Simulation summary

When lutetium monosilicide (Cmcm, orthorhombic) (single-crystalline, specularity parameter p = 0, average over crystal orientations) is calculated with r2SCAN + a Boltzmann size-effect model (remark: not checked against measurements; its bulk resistivity comes from a calculation that missed its lab check), the thin-film resistivity at 295 K (5 nm thick) is 62.2 μΩ cm, the thin-film resistivity at 295 K (10 nm thick) is 46.8 μΩ cm, the thin-film resistivity at 295 K (20 nm thick) is 38.7 μΩ cm and the thin-film resistivity at 295 K (50 nm thick) is 33.9 μΩ cm.
We ran HSE06 ΔSCF on r2SCAN geometries on a Ga atom (with a share of the trapped electrons; neighbours O at 1.84, 1.88 and 2.00 Å; nearest metal Zn at 2.49 Å; 2.49 Å from the defect) at interstitial H (charge -1; as a hydroxyl; nearest metals Ga at 2.5 Å, Ga at 2.5 Å, Zn at 2.6 Å, Zn at 2.7 Å and Ga at 3.1 Å) in amorphous gallium-zinc oxide (2:1 Ga:Zn) (remark: not checked against measurements; a learned potential made the glass; metals trap two of the electrons, and in HSE06 such forms are almost never as stable as charge +1; includes a lasting rearrangement of the glass; without the cell's charged background, about 0.2 eV higher per unit of positive charge) and found that its core-level Ga 2p binding-energy shift (relative to its element's mean in the defect-free film) is -0.33 eV.
When the first intermediate in the aqueous cleavage of the Si-Si bond of Si(OH)3-SiH3 (a cluster model of silicon) by OH⁻ with N(CH3)4⁺ (3 further explicit waters, etchant at 1 mol/L, its parts already together, associative path; at this point: adduct) is calculated with B3LYP-D4/C-PCM, the Si-Si distance (bond to the leaving group) is 2.376 Å.
We ran harmonic transition-state theory on r2SCAN+rVV10//rev-vdW-DF2 on the reaction Rh(C2H5)Cl2* → RhCl2* + C2H5* on Al/Rh-terminated RhAl(110) (remark: the same calculation in rev-vdW-DF2 missed its lab check on barriers) and found that its log10 of the forward rate constant in s⁻¹ (200 °C) is 4.9, its log10 of the forward rate constant in s⁻¹ (300 °C) is 6.2, its log10 of the forward rate constant in s⁻¹ (400 °C) is 7.2 and its log10 of the backward rate constant in s⁻¹ (300 °C, per site at unit coverages) is 5.2.
When the recoil ejection of H from the surface of Si(100)-(2×1), with one H on each dimer atom, then modified (added HCl: 0.8 per nm²) (kick along the outward normal to the H atom, which has 1 H-Si bond to the surface and lies 0.49 Å below the highest atom, 1.18 nm² cell at 0 K, one trajectory after a recoil of 3.693 eV) is calculated with r2SCAN molecular dynamics, the gain in potential energy (at 2.14 fs) is 1.10 eV, the gain in potential energy (at 4.95 fs) is 2.48 eV, the gain in potential energy (at 9.2 fs) is 3.11 eV and the gain in potential energy (at 15.28 fs) is 3.37 eV.
When NH2⁻ formation from gaseous Sb(NH2)3 by electron-induced ion-pair dissociation, leaving Sb(NH2)2⁺ is calculated with ωB97M-V//ωB97X-D3(BJ) (remark: not checked against measurements), the thermochemical threshold energy at 0 K is 8.67 eV.
When Zr2Be17 (R-3m) (r2SCAN structure) is calculated with PBEsol + Boltzmann transport with a constant relaxation time (remark: the same calculation in r2SCAN missed its lab check on Hall coefficients for a constant mean free path), the ordinary weak-field Hall coefficient at 295 K (negative if electron-like) (field along a) is 1.75 ×10⁻¹⁰ m³/C, the ordinary weak-field Hall coefficient at 295 K (negative if electron-like) (field along c) is 0.797 ×10⁻¹⁰ m³/C and the ordinary weak-field Hall coefficient at 295 K (negative if electron-like) (averaged over directions) is 1.43 ×10⁻¹⁰ m³/C.
We ran PBEsol + defect scattering theory on a substitutional Ir dopant in tantalum (Im-3m, cubic) and found that its residual resistivity in the dilute limit is 2.06 μΩ cm per at.%.